When Ac3PmRb4O8 (space group #166) is calculated with r2SCAN meta-GGA, the ΔHf is -2.76 eV per atom.
We ran r2SCAN meta-GGA on Zn12Pd5Ca2 (space group #166) and found that its real part of the relative permittivity at 633 nm is -17 and its imaginary part of the relative permittivity at 633 nm is 14.
When Ca2Au4ZnGe3 (space group P-4m2) is calculated with r2SCAN meta-GGA, the real part of the relative permittivity at 633 nm is -2.2 and the imaginary part of the relative permittivity at 633 nm is 13.
We ran r2SCAN meta-GGA on Hf2Mg2SrO7 (space group #139) and found that its electron density-of-states effective mass is 1.0 m0, its NC (300 K) is 2.5e+19 cm^-3, its gap to the next-higher conduction band is 0.00 eV, its hole effective mass is 1.8 m0, its hole density-of-states effective mass is 3.8 m0 and its effective valence band density of states (300 K) is 1.8e+20 cm^-3.